Calculated properties

compound & case & method & remark & result \\
\hline
amorphous Ga-Zn-O with Ga:Zn = 1:1 & Zn atom (bonded to 4 O at 1.92 to 2.07 Å) (the lower in coupling of 2 such), defect-free quenched configuration #6 & LAK on r2SCAN geometries & such values missed their lab check; a learned potential made the glass & ⁶⁷Zn quadrupole coupling C_Q (eQV_zz/h) -21.4 MHz \\
[Ba(C2O4)(H2O)8] in water & tricapped trigonal prismatic, singlet, ligand bound by 1 carboxyl O; ligand, in any protonation state: oxalate & B3LYP-D4/C-PCM with no outer waters & - & maximum harmonic frequency ω_max 3848 cm⁻¹ \\
OH-terminated anatase TiO2(001) with 4.7 terminal OH groups per nm² & reaction O-TiCl3* + O → O-TiOCl2* + Cl (ligand's substitution by a radical; following O-H* + TiCl4 → O-TiCl3* + HCl; the grafted Ti is bonded to one O and one OH of the surface), periodic surface cell, 1.28 nm² & rev-vdW-DF2//r2SCAN+rVV10 & not checked against measurements & energy of reaction between isolated reactants and isolated products -0.71 eV \\
reaction Ru(Me-amd)2(CO)2* → Ru(CH3NC(CH3)NCH2)(Me-amd)(CO)2* + H* on Ru(0001) precovered with 13.2 Al per nm² & 1.59 nm² cell, Me-amd: N,N'-dimethylacetamidinate & RPBE//rev-vdW-DF2 & the barrier may be too high, as the path starts above the reactants' lowest state; the surface itself rearranges; the layer rearranges into a higher form than its reference, and a lower one may exist; the search may have missed a lower arrangement of the layer; the reactant is unbound in this method, so this means little & barrier height from the adsorbed reactant to the transition state 2.40 eV \\